Simulation summary

Task: estimate the TASK result for a (100)-oriented surface of ordered AgAlS0.5Se1.5 [C2, No. 5] (16.3 Å film).
Answer: calculated band gap 2.8 eV

Q: What does PBEsol give for ordered Mg0.4Zn0.6O [C2, No. 5]?
A: The calculated band gap is 1.6 eV.
In experiments on Mg0.4Zn0.6O (alloy, wurtzite, P63mc), the optical gap is 4.35 eV (film, 298 K, approximate, excitonic absorption edge, barrier layers, optical transmittance).

Task: estimate the r2SCAN+SOC result for a (100)-oriented surface of Ti2PtAl3 [Cmmm, No. 65] (9.5 Å film).
Answer: calculated band gap 0.0 eV

Task: estimate the HSE06 result for a (11-20)-oriented surface of SrAg2Te2 [P-3m1, No. 164] (11.6 Å film).
Answer: calculated band gap 1.9 eV

Q: What does GAM give for VNbO4 [C2/m, No. 12]?
A: The calculated band gap is 0.0 eV.

Task: estimate the optB88-vdW result for a (100)-oriented surface of BaCaZnP2 [Cmc21, No. 36] (4.2 Å film).
Answer: calculated band gap 0.9 eV

Task: estimate the N12-SX result for the (100) surface of CsAlH2 [Cmcm] (14.8 Å film).
Answer: calculated band gap 0.7 eV

Q: What does HSE12s give for Mg3CuAl3Ge2 [P-62m, No. 189]?
A: The calculated band gap is 0.0 eV.

Q: What does PBEsol give for ordered Hf5.5Zr0.5FeNi [Amm2, No. 38]?
A: The calculated band gap is 0.0 eV.

Q: What does LDA give for a (100)-oriented film of IrCu (about 11 Å thick ({111} on the underlying cubic axes))?
A: The calculated band gap is 0.0 eV.

Q: What does r2SCAN give for a (10-10)-oriented surface of PdNiF6 [R-3, No. 148] (5.7 Å film)?
A: The calculated band gap is 0.0 eV.

Q: What does HISS give for a (001)-oriented film of Hf2IrPd (about 9 Å thick (on the ordered crystal's own axes), with Co for the outermost Ir)?
A: The calculated band gap is 0.0 eV.

Task: estimate the r2SCAN result for a (0001)-oriented film of RhPd (about 9 Å thick ({0001} on the underlying hexagonal axes), with Li for the outermost Pd).
Answer: calculated band gap 0.0 eV

Q: What does HSE06 give for a (110)-oriented surface of Mn5Fe2Ni3 [Cmmm, No. 65] (6.9 Å film)?
A: The calculated band gap is 0.0 eV.

Task: estimate the PBEsol result for a (110)-oriented surface of RhAg3Zn4 [P4/mmm, No. 123] (10.8 Å film).
Answer: calculated band gap 0.0 eV

Q: What does MS1 give for Hf2TiN2 [C2/m, No. 12]?
A: The calculated band gap is 0.0 eV.